Simulation summary

oxygen vacancy in amorphous In–Ga–Zn–O (In:Ga:Zn = 1:4:1), number of atoms: 174, sample index: 4 by HSE06 (relaxed in HSE06) + transition-state theory with r2SCAN prefactors (remark: a learned potential made the glass; not checked against measurements) -> log₁₀(D / cm² s⁻¹) in charge state +2 at 100 °C -15.0, log₁₀(D / cm² s⁻¹) in charge state +2 at 200 °C -12.0, log₁₀(D / cm² s⁻¹) in charge state +2 at 300 °C -10.1, log₁₀(D / cm² s⁻¹) in charge state +2 at 400 °C -8.8
oxygen vacancy in amorphous In–Ga–Zn–O (In:Ga:Zn = 1:3:6), number of atoms: 154, sample index: 5 by HISS + transition-state theory with r2SCAN prefactors (remark: a learned potential made the glass; not checked against measurements) -> log₁₀(D / cm² s⁻¹) in charge state +2 at 100 °C -25.1, log₁₀(D / cm² s⁻¹) in charge state +2 at 200 °C -19.9, log₁₀(D / cm² s⁻¹) in charge state +2 at 300 °C -16.5, log₁₀(D / cm² s⁻¹) in charge state +2 at 400 °C -14.2
oxygen vacancy (V_O) in amorphous gallium zinc oxide with Ga:Zn = 1:2, number of atoms: 156, sample index: 6 by HSE06 + transition-state theory with r2SCAN prefactors (remark: a learned potential made the glass; not checked against measurements) -> log₁₀(D / cm² s⁻¹) in charge state +2 at 100 °C -16.3, log₁₀(D / cm² s⁻¹) in charge state +2 at 200 °C -13.1, log₁₀(D / cm² s⁻¹) in charge state +2 at 300 °C -11.1, log₁₀(D / cm² s⁻¹) in charge state +2 at 400 °C -9.7
oxygen vacancy in amorphous In–Ga–Zn–O (In:Ga:Zn = 4:1:1), number of atoms: 174, sample index: 2 by HISS + transition-state theory with r2SCAN prefactors (remark: a learned potential made the glass; not checked against measurements; corrected for the glass's own relaxation) -> common logarithm of the defect's effective diffusion coefficient in cm² s⁻¹, 100 °C, EF = EC, trapping at charge 0 included -22.8, common logarithm of the defect's effective diffusion coefficient in cm² s⁻¹, 200 °C, EF = EC, trapping at charge 0 included -18.2, common logarithm of the defect's effective diffusion coefficient in cm² s⁻¹, 300 °C, EF = EC, trapping at charge 0 included -15.2, common logarithm of the defect's effective diffusion coefficient in cm² s⁻¹, 400 °C, EF = EC, trapping at charge 0 included -13.2
interstitial hydrogen in low-density amorphous InGaZnO₄ (5.53 g/cm³), number of atoms: 168, sample index: 7 by HISS + transition-state theory with r2SCAN prefactors (remark: a learned potential made the glass; the activation energy is too high, to judge by measurements) -> common logarithm of the defect's effective diffusion coefficient in cm² s⁻¹, 100 °C, EF = EC, trapping at charge -1 included -19.3, common logarithm of the defect's effective diffusion coefficient in cm² s⁻¹, 200 °C, EF = EC, trapping at charge -1 included -15.5, common logarithm of the defect's effective diffusion coefficient in cm² s⁻¹, 300 °C, EF = EC, trapping at charge -1 included -13.0, common logarithm of the defect's effective diffusion coefficient in cm² s⁻¹, 400 °C, EF = EC, trapping at charge -1 included -11.3
oxygen vacancy in amorphous In–Ga–Zn–O (In:Ga:Zn = 2:1:1), mean over samples by r2SCAN + transition-state theory (remark: a learned potential made the glass; not checked against measurements) -> common logarithm of the defect's effective diffusion coefficient in cm² s⁻¹, 100 °C, EF = EC, trapping at charge 0 included -19.3, common logarithm of the defect's effective diffusion coefficient in cm² s⁻¹, 200 °C, EF = EC, trapping at charge 0 included -15.5, common logarithm of the defect's effective diffusion coefficient in cm² s⁻¹, 300 °C, EF = EC, trapping at charge 0 included -13.1, common logarithm of the defect's effective diffusion coefficient in cm² s⁻¹, 400 °C, EF = EC, trapping at charge 0 included -11.4
oxygen vacancy in amorphous In–Ga–Zn–O (In:Ga:Zn = 1:3:2), number of atoms: 168, sample index: 2 by r2SCAN + transition-state theory (remark: a learned potential made the glass; not checked against measurements) -> common logarithm of the defect's effective diffusion coefficient in cm² s⁻¹, 100 °C, EF = EC, trapping at charge 0 included -25.9, common logarithm of the defect's effective diffusion coefficient in cm² s⁻¹, 200 °C, EF = EC, trapping at charge 0 included -20.7, common logarithm of the defect's effective diffusion coefficient in cm² s⁻¹, 300 °C, EF = EC, trapping at charge 0 included -17.2, common logarithm of the defect's effective diffusion coefficient in cm² s⁻¹, 400 °C, EF = EC, trapping at charge 0 included -14.8
an O vacancy in amorphous In-Zn oxide (In:Zn = 1:5), 150-atom sample no. 4 by HSE06 (relaxed in HSE06) + transition-state theory with r2SCAN prefactors (remark: a learned potential made the glass; not checked against measurements; the highest saddle's energy is only estimated) -> log₁₀(D / cm² s⁻¹) in charge state +2 at 100 °C -17.3, log₁₀(D / cm² s⁻¹) in charge state +2 at 200 °C -13.8, log₁₀(D / cm² s⁻¹) in charge state +2 at 300 °C -11.6, log₁₀(D / cm² s⁻¹) in charge state +2 at 400 °C -10.0
oxygen vacancy in amorphous In–Ga–Zn–O (In:Ga:Zn = 1:2:1), number of atoms: 171, sample index: 3 by r2SCAN + transition-state theory (remark: a learned potential made the glass; not checked against measurements; corrected for the glass's own relaxation) -> log₁₀(D / cm² s⁻¹) in charge state +2 at 100 °C -21.9, log₁₀(D / cm² s⁻¹) in charge state +2 at 200 °C -17.6, log₁₀(D / cm² s⁻¹) in charge state +2 at 300 °C -14.7, log₁₀(D / cm² s⁻¹) in charge state +2 at 400 °C -12.7
interstitial H in amorphous In-Ga-Zn-O with an In:Ga:Zn atomic ratio of 3:2:1, mean over samples by r2SCAN + transition-state theory (remark: a learned potential made the glass; the activation energy is too high, to judge by measurements) -> log₁₀(D / cm² s⁻¹) in charge state +1 at 100 °C -16.8, log₁₀(D / cm² s⁻¹) in charge state +1 at 200 °C -13.5, log₁₀(D / cm² s⁻¹) in charge state +1 at 300 °C -11.4, log₁₀(D / cm² s⁻¹) in charge state +1 at 400 °C -10.0
oxygen vacancy in amorphous In–Ga–Zn–O (In:Ga:Zn = 4:2:3), number of atoms: 168, sample index: 3 by HSE06 (relaxed in HSE06) + transition-state theory with r2SCAN prefactors (remark: a learned potential made the glass; not checked against measurements; corrected for the glass's own relaxation) -> common logarithm of the defect's effective diffusion coefficient in cm² s⁻¹, 100 °C, EF = EC, trapping at charge 0 included -22.8, common logarithm of the defect's effective diffusion coefficient in cm² s⁻¹, 200 °C, EF = EC, trapping at charge 0 included -18.0, common logarithm of the defect's effective diffusion coefficient in cm² s⁻¹, 300 °C, EF = EC, trapping at charge 0 included -14.8, common logarithm of the defect's effective diffusion coefficient in cm² s⁻¹, 400 °C, EF = EC, trapping at charge 0 included -12.6
interstitial hydrogen in amorphous Ga₂O₃, mean over samples by r2SCAN + transition-state theory (remark: a learned potential made the glass; the activation energy is too high, to judge by measurements) -> common logarithm of the defect's effective diffusion coefficient in cm² s⁻¹, 100 °C, EF = EC, trapping at charge -1 included -18.7, common logarithm of the defect's effective diffusion coefficient in cm² s⁻¹, 200 °C, EF = EC, trapping at charge -1 included -15.1, common logarithm of the defect's effective diffusion coefficient in cm² s⁻¹, 300 °C, EF = EC, trapping at charge -1 included -12.7, common logarithm of the defect's effective diffusion coefficient in cm² s⁻¹, 400 °C, EF = EC, trapping at charge -1 included -11.1
interstitial H in amorphous In-Ga-Zn-O with an In:Ga:Zn atomic ratio of 2:1:3, number of atoms: 162, sample index: 5 by HSE06 (relaxed in HSE06) + transition-state theory with r2SCAN prefactors (remark: a learned potential made the glass; the activation energy is too high, to judge by measurements) -> log₁₀(D / cm² s⁻¹) in charge state +1 at 100 °C -21.5, log₁₀(D / cm² s⁻¹) in charge state +1 at 200 °C -17.2, log₁₀(D / cm² s⁻¹) in charge state +1 at 300 °C -14.3, log₁₀(D / cm² s⁻¹) in charge state +1 at 400 °C -12.4
oxygen vacancy in amorphous In–Ga–Zn–O (In:Ga:Zn = 2:1:2), number of atoms: 161, sample index: 2 by DD-PBE0 + transition-state theory with r2SCAN prefactors (remark: a learned potential made the glass; not checked against measurements) -> common logarithm of the defect's effective diffusion coefficient in cm² s⁻¹, 100 °C, EF = EC, trapping at charge 0 included -25.3, common logarithm of the defect's effective diffusion coefficient in cm² s⁻¹, 200 °C, EF = EC, trapping at charge 0 included -20.1, common logarithm of the defect's effective diffusion coefficient in cm² s⁻¹, 300 °C, EF = EC, trapping at charge 0 included -16.7, common logarithm of the defect's effective diffusion coefficient in cm² s⁻¹, 400 °C, EF = EC, trapping at charge 0 included -14.3
interstitial H in amorphous In-Ga-Zn-O with an In:Ga:Zn atomic ratio of 5:1:3, mean over samples by HSE06 + transition-state theory with r2SCAN prefactors (remark: a learned potential made the glass; the activation energy is too high, to judge by measurements) -> log₁₀(D / cm² s⁻¹) in charge state +1 at 100 °C -19.8, log₁₀(D / cm² s⁻¹) in charge state +1 at 200 °C -15.8, log₁₀(D / cm² s⁻¹) in charge state +1 at 300 °C -13.3, log₁₀(D / cm² s⁻¹) in charge state +1 at 400 °C -11.5
oxygen vacancy (V_O) in amorphous indium gallium oxide with In:Ga = 1:5, number of atoms: 180, sample index: 1 by HSE06 (relaxed in HSE06) + transition-state theory with r2SCAN prefactors (remark: a learned potential made the glass; not checked against measurements) -> common logarithm of the defect's effective diffusion coefficient in cm² s⁻¹, 100 °C, EF = EC, trapping at charge 0 included -23.3, common logarithm of the defect's effective diffusion coefficient in cm² s⁻¹, 200 °C, EF = EC, trapping at charge 0 included -18.8, common logarithm of the defect's effective diffusion coefficient in cm² s⁻¹, 300 °C, EF = EC, trapping at charge 0 included -15.8, common logarithm of the defect's effective diffusion coefficient in cm² s⁻¹, 400 °C, EF = EC, trapping at charge 0 included -13.7